AgGaGe2Se6 in No. 9, temperature: 300 / Boltzmann equation in PBEsol / mean width of the phonons, as a share of their frequency, at 300 K by the Boltzmann equation in PBEsol: 15.53 %
Ni3(AsO4)2 in Cmce, temperature: 300, grain: 50 / Boltzmann equation in PBEsol / mean width of the phonons, as a share of their frequency, at 300 K by the Boltzmann equation in PBEsol: 1.40 % / share of the lattice thermal conductivity that is tunnelling between modes at 300 K by the Boltzmann equation in PBEsol: 3.00 %
NaCe4S5 in No. 87, temperature: 300 / Boltzmann equation in PBEsol (remark: relaxed again to a volume 9% smaller than its try's) / mean width of the phonons, as a share of their frequency, at 300 K by the Boltzmann equation in PBEsol: 0.92 % / share of the lattice thermal conductivity that is tunnelling between modes at 300 K by the Boltzmann equation in PBEsol: 0.18 %
YbMg2Bi2 in No. 164, temperature: 300 / Boltzmann equation in PBEsol / mean width of the phonons, as a share of their frequency, at 300 K by the Boltzmann equation in PBEsol: 1.30 % / share of the lattice thermal conductivity that is tunnelling between modes at 300 K by the Boltzmann equation in PBEsol: 1.97 %
spinel Ni2GeO4, temperature: 300, grain: 50 / Boltzmann equation in PBEsol / mean width of the phonons, as a share of their frequency, at 300 K by the Boltzmann equation in PBEsol: 0.97 % / share of the lattice thermal conductivity that is tunnelling between modes at 300 K by the Boltzmann equation in PBEsol: 2.35 %
LaCrTeO6 in No. 163, temperature: 300 / Boltzmann equation in PBEsol / mean width of the phonons, as a share of their frequency, at 300 K by the Boltzmann equation in PBEsol: 1.10 % / share of the lattice thermal conductivity that is tunnelling between modes at 300 K by the Boltzmann equation in PBEsol: 4.73 %
Mo3Se3Br in No. 148, temperature: 300 / Boltzmann equation in PBEsol / mean width of the phonons, as a share of their frequency, at 300 K by the Boltzmann equation in PBEsol: 0.92 % / share of the lattice thermal conductivity that is tunnelling between modes at 300 K by the Boltzmann equation in PBEsol: 1.80 %
Sr3CaO4 in Pm-3m, temperature: 300, grain: 20 / Boltzmann equation in PBEsol / mean width of the phonons, as a share of their frequency, at 300 K by the Boltzmann equation in PBEsol: 25.60 %
GdCu6O8I in No. 225, temperature: 300 / Boltzmann equation in PBEsol / mean width of the phonons, as a share of their frequency, at 300 K by the Boltzmann equation in PBEsol: 1.10 % / share of the lattice thermal conductivity that is tunnelling between modes at 300 K by the Boltzmann equation in PBEsol: 3.00 %